| Formula | Symmetry | Case | Functional | Surface energy γ [J m⁻²] |
|---|---|---|---|---|
| Br3Cl3LiNaSn2 | R3 | (02-21) face | r2SCAN+rVV10 | 0.24 |
| ThCu2Si2 | I4/mmm | (116) surface | r²SCAN | 1.53 |